Simulation summary

3C-SiC in F-43m, Co on Si's site, net spin 3 μB at charge 0 and 4 μB at charge -1, in a metastable form at charge 0 by DD-r2SCAN (remark: the spin is unsure; such values missed their lab check) -> E_rel (q = 0, from the q = -1 geometry) 0.29 eV, Huang–Rhys S of the final charge state 0 after a vertical transition at the geometry of charge state -1 4.6, ħΩ (charge 0, 0/-1 configuration coordinate) 53 meV, E_rel (q = -1, from the q = 0 geometry) 0.33 eV, Huang–Rhys S of the final charge state -1 after a vertical transition at the geometry of charge state 0 4.9, ħΩ (charge -1, 0/-1 configuration coordinate) 58 meV
Rh in Fm-3m, randomly distributed substitutional Sn on Rh sites, concentration of 5.8 per 100 host sites by GGA-PBEsol -> minimum interatomic distance r_min for Sn-Sn pairs 2.93 Å, shortest Sn–Rh distance 2.61 Å, minimum interatomic distance r_min for Rh-Rh pairs 2.60 Å
baddeleyite-type HfO2, Ca_Hf-H_i, charge 0, spin 1/2, about C1 symmetry, nucleus: Hf with 7 O at 2.05 to 2.28 Å, 2.12 Å from the atom with the most spin by HSE (remark: this charge is never the stable one; the isotropic part lacks core polarization) -> ¹⁷⁷Hf principal hyperfine coupling constant (smallest in magnitude) -15.3 MHz, intermediate-magnitude principal value of the ¹⁷⁷Hf hyperfine tensor -16.0 MHz, ¹⁷⁷Hf HFC principal value Aii (greatest in magnitude) -17.6 MHz
third transition state in the aqueous cleavage of the Si-N bond of SiH(OH)2-NHSiH3 (a cluster model of silicon nitride) by HO2⁻ (keeping its O-O bond), 3 further explicit waters, etchant at 1 mol/L, associative path; at this point: Si-N breaks by B3LYP-D4/C-PCM -> silicon–nitrogen separation along the bond to the leaving group 2.437 Å, absolute value of the imaginary frequency 123 cm^-1
bare, unpassivated (101) surface of the anatase polymorph of TiO2, Cl atom (bonded to Hf, and to Ti of the surface; one of 3 alike) of intact adsorbed HfCl4, surface coverage 0.86 nm⁻² by HSE06 ΔSCF on r2SCAN+rVV10 geometries (remark: not checked against measurements) -> Cl 2p3/2 binding energy shift relative to Cl bonded to Hf in gas-phase HfCl4 -2.24 eV
Al1 N1, Mn_Al center, charge 0, spin 2, about C3v symmetry, nucleus: Al with 4 N at 1.89 to 1.90 Å, 3.06 Å from the atom with the most spin, mean of 3 alike by HSE (remark: the isotropic part lacks core polarization) -> smallest-magnitude principal value of the ²⁷Al hyperfine tensor 0.90 MHz, aluminum-27 A-tensor principal value ranked second by magnitude 0.96 MHz, largest-magnitude principal value of the ²⁷Al hyperfine tensor 3.01 MHz
bare (0001)-oriented cobalt surface, C atom (in CH3Al; bonded to 3 H and Al) of reacted AlMeCl2 (split into CH3Al (on Co) and 2 × Cl (on Co)), surface coverage 1.19 nm⁻² by r2SCAN ΔSCF on r2SCAN+rVV10 geometries (remark: not checked against measurements; other products may be lower; the hole is probably overscreened in this small cell) -> core-level C 1s binding-energy shift (relative to C bonded to 3 H and Al in gaseous AlMeCl2, after adding the adsorbate-free surface's work function) -1.87 eV, final-state (screening) part of the C 1s shift (relative to C bonded to 3 H and Al in gaseous AlMeCl2, after adding the adsorbate-free surface's work function) -2.04 eV
monoclinic HfO2(001) on amorphous SiO2, O atom (bonded to 4 Hf at 2.14 to 2.27 Å; 2.4 Å from the defect's centre; 5.1 Å into the monoclinic HfO2 from the interface) at an O vacancy (charge 0; 5.9 Å into the monoclinic HfO2 from the interface) in a stack by HSE06 ΔSCF (remark: atoms' shifts narrowly missed their lab check; one small model of the interface) -> O 1s core-level shift relative to the mean binding energy inside the defect-free monoclinic HfO2 0.38 eV
encounter complex in the gas-phase protolytic reaction of WCl5 with H2O2 yielding W(OOH)Cl4 and HCl, in the doublet electronic state by ωB97X-D3(BJ) -> ΔS(298 K, 1 bar) relative to separated reactants -155.8 J/(mol K), net Hirshfeld charge on the first reactant moiety -0.15 e, integrated spin density on the atoms of reactant 1 0.98
clean GaN(10-10) slab, surface Ga atom (bonded to 3 N, and to Mo of the adsorbate; level with the adsorbate-free surface's top heavy atom) beside intact adsorbed Mo(CO)6, surface coverage 1.01 nm⁻² by r2SCAN ΔSCF on r2SCAN+rVV10 geometries (remark: its lab check passed, but had no case like this; its calibration, in a metal, may not carry over) -> Ga 2p3/2 binding energy (referenced to the vacuum level of the adsorbate-free surface, calibrated to one measured line) 1122.53 eV
the reaction Ru(C6H6)(chd)* → Ru(cyclo[CCHCHCHCHCH])(chd)* + H* on Ru(0001) precovered with 7.5 CO per nm², 1.59 nm² cell, chd: 1,3-cyclohexadiene by r2SCAN+rVV10//rev-vdW-DF2 (remark: the same calculation in rev-vdW-DF2 missed its lab check on clean surfaces' barriers) -> intrinsic activation energy of the surface step, from the adsorbed reactant 1.15 eV
adsorbed N2 on the Si-terminated (10-12) surface of NbSi2 at a preadsorbed Si coverage of 15.6 atoms nm⁻², lateral cell area: 1.53 nm² by rev-vdW-DF2 (remark: the surface itself rearranges; the layer rearranges into a lower form than its reference; an adsorbed state may be short-lived; the layer has a lower arrangement that the search missed; the layer is metastable) -> N–N bond distance in the adsorbate 1.10 Å
amorphous In-Ga-Zn oxide (In:Ga:Zn = 2:3:1), Zn atom (bonded to 4 O; 2.97 Å from the defect) at an O vacancy (charge +2; the missing O was bonded to 2 In and 1 Ga; nearest metals In at 1.7 Å, Ga at 2.1 Å, In at 2.5 Å, Ga at 2.8 Å and Zn at 3.0 Å) by r²SCAN (remark: not checked against measurements; a learned potential made the glass; includes a lasting rearrangement of the glass; without the cell's charged background, about 0.2 eV higher per unit of positive charge; with the core hole its sign may differ) -> initial-state Zn 1s core-level shift (CLS) from the mean Zn binding energy in the defect-free film 0.85 eV, initial-state chemical shift of the Zn 1s XPS binding energy from the same atom's defect-free value 0.71 eV
Ti2AlC in P63/mmc, Li migration by the vacancy mechanism, on Al's site, paired with a vacancy of Al by r²SCAN (remark: a structure wasn't relaxed in its final electronic state) -> m_Li at the TS 0.14 μB, relaxation volume at the saddle point 4.8 Å3, nearest lithium-titanium distance at the transition state 2.93 Å, nearest lithium-aluminum distance at the transition state 3.02 Å
complex formed between WO2Cl2 and SiCl3 prior to the gas-phase abstraction yielding WO2Cl and SiCl4, in the doublet electronic state by r2SCAN-D4//ωB97X-D3(BJ) (remark: not checked against measurements; strong spin-orbit coupling is left out) -> enthalpy relative to the separated reactants at 298 K -11.9 kJ mol⁻¹
Mo in Im-3m, randomly distributed substitutional Re on Mo sites, concentration of 25.0 per 100 host sites by GGA-PBEsol -> minimum interatomic distance r_min for Re-Re pairs 2.67 Å, shortest Re–Mo distance 2.64 Å, minimum interatomic distance r_min for Mo-Mo pairs 2.64 Å